DFT results

[DFT (r2SCAN)] strontium iron nitride (Sr3Fe3N5) (P-1): 3d-projected electron count per Fe site in the occupied bands = 6.2, centre of gravity of the occupied Fe 3d states with respect to the top of the valence band = -3.70 eV, 2p-projected electron count per N site in the occupied bands = 4.5, centre of gravity of the occupied N 2p states with respect to the top of the valence band = -3.29 eV
[DFT (r2SCAN)] strontium vanadium sulfide (SrV4S7) (P21/c): 3d-projected electron count per V site in the occupied bands = 3.7, occupied V 3d band centre relative to E_F = -2.21 eV, 3p-projected electron count per S site in the occupied bands = 4.8, occupied S 3p band centre relative to E_F = -3.56 eV